Simulation summary

crystal & symmetry & functional & result & experiment \\
\hline
natisite-type Na2TiGeO5 & - & r2SCAN & volumetric mass density 3.61 g/cm3; formation energy with respect to competing phases -12 meV atom⁻¹; cohesive energy 5.21 eV/atom & density = 3.56 g/cm³ (single crystal, X-ray density, X-ray diffraction) \\
ordered Sr0.5Ca0.5O2 & P4/mmm, No. 123 & r2SCAN & volumetric mass density 4.09 g/cm3; formation energy with respect to competing phases 77 meV atom⁻¹ & - \\
Sc7Al3 & Immm, No. 71 & PBEsol & volumetric mass density 3.14 g/cm3; formation energy with respect to competing phases 13 meV atom⁻¹; DOS(EF) 1.31 per eV per atom & - \\
Sc2Fe3Si & P6_3/mmc, No. 194 & r2SCAN & volumetric mass density 5.46 g/cm3; formation energy with respect to competing phases -47 meV atom⁻¹; cohesive energy 4.89 eV/atom; DOS(EF) 0.20 per eV per atom & - \\
Ru6Al5As & Immm, No. 71 & r2SCAN & volumetric mass density 8.51 g/cm3; formation energy with respect to competing phases -5 meV atom⁻¹; cohesive energy 5.54 eV/atom; DOS(EF) 0.60 per eV per atom & - \\
GaSI & Pca2_1, No. 29 & r2SCAN+rVV10 & volumetric mass density 4.18 g/cm3; formation energy with respect to competing phases -15 meV atom⁻¹; cohesive energy 3.23 eV/atom & GaSI (phase not stated): density = 3.74 g/cm³ \\
ordered HgGeSb1.5P0.5 & C2, No. 5 & r2SCAN+rVV10 & volumetric mass density 6.86 g/cm3; formation energy with respect to competing phases 96 meV atom⁻¹; cohesive energy 2.60 eV/atom; DOS(EF) 0.01 per eV per atom & - \\
ordered Mg0.125Zn0.875O & P3m1, No. 156 & r2SCAN+rVV10 & volumetric mass density 5.39 g/cm3; formation energy with respect to competing phases 15 meV atom⁻¹; cohesive energy 4.07 eV/atom & - \\
YCu3O4 & Pm-3n & r2SCAN & volumetric mass density 6.51 g/cm3; formation energy with respect to competing phases 69 meV atom⁻¹; cohesive energy 5.02 eV/atom; DOS(EF) 0.35 per eV per atom & - \\
Zr5Sb3N & P6_3/mcm, No. 193 & r2SCAN & volumetric mass density 7.82 g/cm3; formation energy with respect to competing phases 30 meV atom⁻¹; cohesive energy 5.59 eV/atom; DOS(EF) 0.63 per eV per atom & - \\
AgCd2InS4 & Cm & r2SCAN+rVV10 & volumetric mass density 4.85 g/cm3; formation energy with respect to competing phases 27 meV atom⁻¹; cohesive energy 3.23 eV/atom & - \\
ScTi4S8 & R-3m, No. 166 & r2SCAN & volumetric mass density 3.32 g/cm3; formation energy with respect to competing phases 7 meV atom⁻¹; cohesive energy 5.26 eV/atom; DOS(EF) 0.49 per eV per atom & - \\